| Crystal | Space group | System | Method | Site spin magnetisation (Voronoi-cell integration) [electrons] | PAW-sphere s spin population of the atom [electrons] | Spin-up minus spin-down p occupation in the atom's PAW sphere [electrons] | d-orbital spin population in the atom's PAW sphere [electrons] |
|---|---|---|---|---|---|---|---|
| monoclinic HfO2 | P2_1/c | W-Sn pair (W_Hf–Sn_Hf), charge +1, spin 1/2, about C1 symmetry, nucleus: W with 7 O at 1.93 to 2.21 Å, part of the defect and with the most spin | HSE06 | 0.755 | 0.040 | 0.003 | 0.737 |